Computed values

O interstitial at the (112)[1-10] symmetric tilt GB in C11b WSi2, optimal segregation site, A = 0.82 nm² per solute atom | DFT-r2SCAN | smallest O-Si spacing around the O solute: 1.67 angstrom | smallest O-W spacing around the O solute: 2.06 angstrom | q_Bader of the O solute: -1.52 e | V_Voronoi of the O solute: 11.7 Å^3
interstitial O at the coincidence interface of Pnma NiSi(010) with Ta-terminated WC-type TaN(0001), lowest-energy site, one solute atom per 1.42 nm², 5:19 surface unit cell match, twist angle 7.4°, TaN strain 3.5% and -3% | DFT-r2SCAN (remark: an idealized interface, with no sites tried inside the TaN) | smallest O-Si spacing around the O solute: 1.70 angstrom | smallest O-Ta spacing around the O solute: 2.04 angstrom | q_Bader of the O solute: -1.53 e | V_Voronoi of the O solute: 10.8 Å^3